silicon nitride, N primary knock-on atom (PKA), β-Si3N4 structure, off the threefold axes, bonded to 3 Si, 182-atom cell at 0 K / r2SCAN molecular dynamics (remark: not checked against measurements) / mean threshold displacement energy (for any lasting damage, over 6 random directions): 28.5 eV / lowest threshold displacement energy (for any lasting damage, of 12 directions tried): 16.4 eV / mean threshold displacement energy (for a Frenkel pair, not necessarily of the struck atom, over 6 random directions): 28.5 eV / lowest threshold displacement energy (for a Frenkel pair, not necessarily of the struck atom, of 12 directions tried): 16.4 eV